Simulation summary

We ran r²SCAN with HSE06's shift on melt-quenched amorphous SiB₅C₁₁N₃ (ρ = 3.049 g/cm³) (remark: a learned potential made the glass; this method failed a lab check: refractive index) and found that its refractive index at a wavelength of 633 nm is 2.804.
When melt-quenched amorphous lanthanum aluminum silicon oxide (La₀.₅Al₀.₃₁Si₀.₁₉O₁.₅₉₅) is calculated with a learned potential, the mass density ρm is 4.731 g/cc, the atomic density is 68.03 atoms/nm³ and the average coordination number of the cations is 5.60.